* YIn3 [C2/m], neutral In-on-Y antisite (site 2 of 2), 36-atom cell: GAM density of states within about 0.4 eV of the Fermi level 0.427 states/eV per atom
* high-pressure orthorhombic FeP<sub>4</sub> (110) surface, film 8.9 angstroms in thickness: DFT (r2SCAN) electron affinity 4.64 eV
* hexagonal InGaO<sub>3</sub> [P6<sub>3</sub>/mmc, No. 194], Re<sub>Ga</sub>, Re doping level: 12.5%: TASK (remark: doubtful) net spin moment of the cell 4 μB, largest spin moment on one atom 3.440 μB
* ordered BaIn<sub>3.5</sub>Al<sub>0.5</sub> [P-4m2, No. 115], neutral V<sub>In</sub> (site 3 of 5), 30 atoms per supercell, pure elements as reference: MACE-MPA-0 (machine-learned potential) defect formation energy 0.51 eV
* CuIn<sub>3</sub>As<sub>2</sub>Te<sub>2</sub> [P-4m2, No. 115], Mn<sub>Cu</sub>, 1-in-4 replacement: r²SCAN+rVV10 (remark: doubtful: the moment doesn't fit the electron count, so bands are partly filled on this k-mesh) net spin moment of the cell 4.75 μB, largest spin moment on one atom 4.420 μB
* Mg<sub>2</sub>Sc<sub>2</sub>Pt<sub>3</sub> (11-20) surface [R-3m, No. 166], film 9.1 angstroms in thickness: HISS calculated band gap 0.00 eV
* La2H5 [I41/amd], (110) surface, 9.7 Å film: HISS work function 1.72 eV
* YCo<sub>2</sub>In [Pmma, No. 51], Ag<sub>In</sub>, 1-in-8 replacement: DFT-PBEsol substitution energy 0.36 eV